DFT results

formula	space group	case	functional	remark	result
dried a-SiO2 slab with a free OH coverage of 1.4 nm⁻² and strained Si exposed at the surface	-	surface Si atom (bonded to 4 O, and to C of the adsorbate; 1.4 Å below the adsorbate-free surface's top heavy atom) beside intact adsorbed (benzene)(1,3-cyclohexadiene)ruthenium, coverage = 0.69/nm2	r2SCAN ΔSCF on r2SCAN+rVV10 geometries	its lab check passed, but had no case like this; one small patch, and a learned potential made the glass; the surface is metastable, as it has a lower form	Si 2p3/2 BE (vs. E_vac of the adsorbate-free surface, one-point calibration to experiment) 108.26 eV; Si 2p3/2 binding energy shift relative to the substrate peak -0.55 eV; Si 2p3/2 XPS shift due to initial-state effects, measured from the substrate's own peak 0.06 eV; final-state contribution to the Si 2p3/2 core-level shift relative to the substrate peak -0.61 eV
β-Si3N4	-	(V_N–P_Si) defect complex, 3-coordinate N site, mean N–Si bond length 1.74 Å, spin-only moments 0 μB (charge +2) and 1 μB (charge +1)	HSE06 + one-dimensional multiphonon theory	one charge is never the lowest (negative U); one vibration describes it poorly; such values missed their lab check badly, and real capture can be far faster	σp (direct multiphonon, 300 K, q = +1) 1e-18 cm²; σp (direct multiphonon, 150 K, q = +1) 7.8e-20 cm²; σp (direct multiphonon, 450 K, q = +1) 3.1e-18 cm²; Cp (300 K, direct multiphonon capture, defect charge q = +1 before capture) 1.2e-11 cm³/s; thermal activation energy of σp near 300 K, hole capture by the defect in charge state +1 0.08 eV
amorphous In-Ga-Zn oxide (In:Ga:Zn = 4:1:1)	-	O atom (bonded to 2 In, 1 Ga and 1 Zn; 3.16 Å from the defect) at interstitial H (charge -1; as a hydroxyl; nearest metals In at 2.4 Å, Ga at 2.5 Å, In at 2.5 Å, In at 2.6 Å and Zn at 2.7 Å)	HSE06 on r2SCAN geometries	such values missed their lab check; a learned potential made the glass; it may ionize in a larger cell; metals trap two of the electrons, and in HSE06 such forms are almost never as stable as charge +1; includes a lasting rearrangement of the glass	¹⁷O quadrupolar coupling constant C_Q 1.73 MHz
a bilayer of PtSSe (Se-Pt-S from the bottom) on HfS2 sliding from AbC AcB to AbC BaC stacking	-	sites lettered from the bottom, anions in capitals, strained to a common lattice	rev-vdW-DF2	not checked against measurements	lattice parameter 3.622 angstrom; change in the electrostatic potential step (top vacuum minus bottom vacuum) -108.0 mV; switchable 2D polarization (half the absolute change in out-of-plane dipole moment per unit area) 0.478 pC/m
amorphous gallium-zinc oxide (1:5 Ga:Zn)	-	O atom (bonded to 5 Zn at 1.95 to 2.27 Å), defect-free, melt-quenched sample 7	r2SCAN with semicore states	such values missed their lab check; a learned potential made the glass; the sign means little, as η is near 1	¹⁷O quadrupolar coupling constant C_Q -3.19 MHz
ZrSi2	No. 63	Cr_i defect	optB86b-vdW on r2SCAN geometries	not checked against measurements	Cr defect formation energy (reference: elemental bulk Cr) 0.45 eV
the aqueous oxidation of the Si-Si bond of Si(SiH3)2F-SiH3 (a cluster model of silicon) by peracetic acid with HF	-	3 further explicit waters, etchant at 1 mol/L, its parts already together, multistep oxidation	ωB97M-V/SMD//B3LYP-D4	this method missed its lab check; the change with temperature is unreliable	Gibbs energy of activation at 80 °C taken as the largest increase from the reactants or any preceding minimum 94.4 kJ mol⁻¹; log₁₀(k_TST/s⁻¹) per bond (80 °C, [preassociated etchant] = 1 M) -1.1
rock-salt PbSe	Fm-3m	Ge on Pb's site, in the growth that favours it most, with chemical potentials relative to the elements of 0 eV for Ge and -0.84 eV for Pb	r2SCAN+rVV10 with HSE06 band edges	not checked against measurements	defect formation energy at the valence band maximum (q = 0) 0.40 eV; defect formation energy with EF halfway between the VBM and CBM 0.40 eV
interstitial F at the (114)[1-10] symmetric tilt grain boundary in C11b WSi2	-	areal solute density 1/0.82 nm⁻²	r²SCAN	not checked against measurements; on the faces it's nearly two separate defects	Rice-Wang embrittlement energy per solute atom, signed negative for embrittlers and positive for cohesion enhancers, solute at its lowest-energy site on either fracture surface -3.90 eV; change in ideal work of separation per area, solute in its most stable free-surface site on either side -0.77 J/m2
SiH2Cl2 adsorbed on Ru/Si-terminated CsCl-type RuSi(110) precovered with 14.4 Si per nm²	-	A = 0.97 nm²	rev-vdW-DF2	this method missed its lab check on clean surfaces; an adsorbed state may be short-lived; it may split as it lands; it binds differently on the clean surface	coverage-induced change in adsorption energy from the clean surface (positive if weaker) 1.31 eV
the reactant complex of the gas-phase protolysis Ti(NH2)3Br + NH3 → Ti(NH2)4 + HBr	-	singlet	r2SCAN-D4//ωB97X-D3(BJ)	not checked against measurements	H(298 K) − ΣH(free reactants, 298 K) -37.3 kJ mol⁻¹
Be-substituted InAlP2 (P-4m2, 6.25% of Al atoms replaced, dopant density 6.8×10²⁰ cm⁻³)	-	atomically ordered alloy, neutral dopants on a regular lattice, r2SCAN cell of the dopant-free crystal, SOC off	HSE06 on r2SCAN geometries	not checked against measurements	EF depth below EV (undoped host in the RBA, same hole density p) 0.219 eV; density of states at the Fermi energy for a rigid-band model of the pristine host with equal hole density 6.5e+21 per eV per cm³
GaAs	-	(Sn_Ga–O_As) defect complex, q = +1, S = 1/2, approximately C_3v symmetry	PBEsol on HSE06 geometries	this charge is never the stable one	total spin population on the As atoms 0.44 electrons; total spin population on the Ga atoms 0.17 electrons; total spin population on the O atoms 0.09 electrons; total spin population on the Sn atoms 0.31 electrons
gas-phase reaction Pd(PF3)4 → Pd(PF3)3 + PF3	-	-	a collision-limit estimate on r2SCAN-D4//PBE0-D3(BJ)	not checked against measurements	log10 of an upper bound on the high-pressure rate constant in s⁻¹ at 200 °C 9.3; log10 of an upper bound on the high-pressure rate constant in s⁻¹ at 300 °C 11.1; log10 of an upper bound on the high-pressure rate constant in s⁻¹ at 400 °C 12.5
MoP	No. 187	Os impurity, element-rich limits at μi = μi(pure element) or where a vacancy formation energy reaches zero, other compounds neglected	r²SCAN	not checked against measurements	Q_int (equilibrium, Mo-rich, from the most stable site) 6.54 eV; Q_int (equilibrium, P-rich, from the most stable site) 7.95 eV
O2* dissociation to 2 O* on Ir(211) pre-covered with 9.1 O atoms/nm²	-	A = 1.09 nm²	rev-vdW-DF2	this method missed its lab check on clean surfaces' barriers; the layer rearranges into a higher form than its reference, and a lower one may exist; the layer has a lower arrangement that the search missed; the search may have missed a lower arrangement of the layer	intrinsic activation energy of the surface step, from the adsorbed reactant 0.22 eV; activation energy of the reverse reaction from the separately adsorbed products 1.50 eV